Computed values

BaSrHfTiO6 (space group Cm) by r²SCAN0 (remark: doubtful: it includes the strain energy of another functional's geometry) -> energy of mixing from BaSrTi2O6 and BaSrHf2O6 in the Imm2 structure 2.755 meV/atom